DFT results

[DFT-r2SCAN] Al2Pt3Rh [Pmc2_1, #26]: volume-normalized absorption cross section of a small nanosphere in water (400–700 nm) = 16 μm²/μm³, volume-normalized absorption cross section of a small nanosphere in water (700–1350 nm) = 4.1 μm²/μm³
[DFT-r2SCAN] MgPdSn [F-43m, #216]: volume-normalized absorption cross section of a small nanosphere in water (400–700 nm) = 41 μm²/μm³, volume-normalized absorption cross section of a small nanosphere in water (700–1350 nm) = 1.4 μm²/μm³
[DFT-r2SCAN] Ba3Zn8In3 [Immm]: volume-normalized absorption cross section of a small nanosphere in water (400–700 nm) = 16 μm²/μm³, volume-normalized absorption cross section of a small nanosphere in water (700–1350 nm) = 3.8 μm²/μm³
[DFT-r2SCAN] GeSb2Sc6Te3 [C2/m, #12]: volume-normalized absorption cross section of a small nanosphere in water (400–700 nm) = 13 μm²/μm³, volume-normalized absorption cross section of a small nanosphere in water (700–1350 nm) = 5.8 μm²/μm³
[DFT-r2SCAN] CaIn [Pm-3m]: volume-normalized absorption cross section of a small nanosphere in water (400–700 nm) = 24 μm²/μm³, volume-normalized absorption cross section of a small nanosphere in water (700–1350 nm) = 6.1 μm²/μm³
[DFT-r2SCAN] CuLa2Ni2 [P4/mbm, #127]: volume-normalized absorption cross section of a small nanosphere in water (400–700 nm) = 17 μm²/μm³, volume-normalized absorption cross section of a small nanosphere in water (700–1350 nm) = 4.5 μm²/μm³
[DFT-r2SCAN] NNi2 [P4/mmm, #123]: volume-normalized absorption cross section of a small nanosphere in water (400–700 nm) = 19 μm²/μm³, volume-normalized absorption cross section of a small nanosphere in water (700–1350 nm) = 7.2 μm²/μm³
[DFT-r2SCAN] SrLa2Ir9 [R-3m]: volume-normalized absorption cross section of a small nanosphere in water (400–700 nm) = 11 μm²/μm³, volume-normalized absorption cross section of a small nanosphere in water (700–1350 nm) = 3.5 μm²/μm³
[DFT-r2SCAN] Sr2Pd3AgAl4 [P-4m2]: volume-normalized absorption cross section of a small nanosphere in water (400–700 nm) = 35 μm²/μm³, volume-normalized absorption cross section of a small nanosphere in water (700–1350 nm) = 3.9 μm²/μm³
[DFT-r2SCAN] AuLa3Pt8 [R3m, #160]: volume-normalized absorption cross section of a small nanosphere in water (400–700 nm) = 13 μm²/μm³, volume-normalized absorption cross section of a small nanosphere in water (700–1350 nm) = 4.3 μm²/μm³
[DFT-r2SCAN] CoMoTiV [P4mm, #99]: volume-normalized absorption cross section of a small nanosphere in water (400–700 nm) = 9.5 μm²/μm³, volume-normalized absorption cross section of a small nanosphere in water (700–1350 nm) = 2.9 μm²/μm³
[DFT-r2SCAN] Al2Pt3Ti [P-3m1, #164]: volume-normalized absorption cross section of a small nanosphere in water (400–700 nm) = 20 μm²/μm³, volume-normalized absorption cross section of a small nanosphere in water (700–1350 nm) = 5.8 μm²/μm³
[DFT-r2SCAN] AlCuSr2Zn6 [R-3m, #166]: volume-normalized absorption cross section of a small nanosphere in water (400–700 nm) = 17 μm²/μm³, volume-normalized absorption cross section of a small nanosphere in water (700–1350 nm) = 4.6 μm²/μm³
[DFT-r2SCAN] AgBa2In3Mg4 [P-4m2, #115]: volume-normalized absorption cross section of a small nanosphere in water (400–700 nm) = 21 μm²/μm³, volume-normalized absorption cross section of a small nanosphere in water (700–1350 nm) = 6.4 μm²/μm³
[DFT-r2SCAN] Au3Ca2Sn2 [R-3m, #166]: volume-normalized absorption cross section of a small nanosphere in water (400–700 nm) = 19 μm²/μm³, volume-normalized absorption cross section of a small nanosphere in water (700–1350 nm) = 5.2 μm²/μm³
[DFT-r2SCAN] PS4Si3Y8 [R-3m, #166]: volume-normalized absorption cross section of a small nanosphere in water (400–700 nm) = 17 μm²/μm³, volume-normalized absorption cross section of a small nanosphere in water (700–1350 nm) = 6.9 μm²/μm³
[DFT-r2SCAN] La2Ir4Sb3As [P-4m2]: volume-normalized absorption cross section of a small nanosphere in water (400–700 nm) = 15 μm²/μm³, volume-normalized absorption cross section of a small nanosphere in water (700–1350 nm) = 6.2 μm²/μm³
[DFT-r2SCAN] As2MgNi3 [C2/m, #12]: volume-normalized absorption cross section of a small nanosphere in water (400–700 nm) = 19 μm²/μm³, volume-normalized absorption cross section of a small nanosphere in water (700–1350 nm) = 6.1 μm²/μm³
[DFT-r2SCAN] Al2C3V5 [R-3m, #166]: volume-normalized absorption cross section of a small nanosphere in water (400–700 nm) = 11 μm²/μm³, volume-normalized absorption cross section of a small nanosphere in water (700–1350 nm) = 5.6 μm²/μm³
[DFT-r2SCAN] Y2GeP [Cmcm]: volume-normalized absorption cross section of a small nanosphere in water (400–700 nm) = 12 μm²/μm³, volume-normalized absorption cross section of a small nanosphere in water (700–1350 nm) = 6.6 μm²/μm³
[DFT-r2SCAN] B2CaRh3 [P6/mmm, #191]: volume-normalized absorption cross section of a small nanosphere in water (400–700 nm) = 18 μm²/μm³, volume-normalized absorption cross section of a small nanosphere in water (700–1350 nm) = 5.7 μm²/μm³
[DFT-r2SCAN] AgAuCaZn2 [Imm2, #44]: volume-normalized absorption cross section of a small nanosphere in water (400–700 nm) = 24 μm²/μm³, volume-normalized absorption cross section of a small nanosphere in water (700–1350 nm) = 3.0 μm²/μm³
[DFT-r2SCAN] GaY5Zn4 [P4/mmm, #123]: volume-normalized absorption cross section of a small nanosphere in water (400–700 nm) = 15 μm²/μm³, volume-normalized absorption cross section of a small nanosphere in water (700–1350 nm) = 5.1 μm²/μm³
[DFT-r2SCAN] CuFeP6 [C2/m, #12]: volume-normalized absorption cross section of a small nanosphere in water (400–700 nm) = 9.8 μm²/μm³, volume-normalized absorption cross section of a small nanosphere in water (700–1350 nm) = 4.4 μm²/μm³